Q: What does rev-vdW-DF2 give for MoI2 adsorbed on the (110) facet of tetragonal-phase MoSi2 terminated by molybdenum and silicon?
A: The minimum adsorbate–surface Mo–Si distance is 2.35 Å, the shortest Mo-Mo bond length at the adsorbate/surface interface is 2.59 Å, the minimum adsorbate–surface I–Mo distance is 2.87 Å and the longest Mo–I bond in the adsorbed species is 2.75 Å.